{"formula": "Cl/Si(001)-(2×1), Cl-covered everywhere but the reaction site", "case": "reaction SiH2I2(g) → SiH2I* + I* (dissociative adsorption) at the two atoms of one dimer (bare Si and bare Si), surface cell area 2.36 nm²", "xc": "r2SCAN+rVV10", "R(Si-Si) in the transition-state geometry, new bond [Å]": 2.98, "TS distance between the I and Si atoms that become bonded [Å]": 2.62, "R(Si-I) in the transition-state geometry, bond broken [Å]": 2.58, "minimum possible magnitude of the imaginary frequency at the saddle point [cm⁻¹]": 50}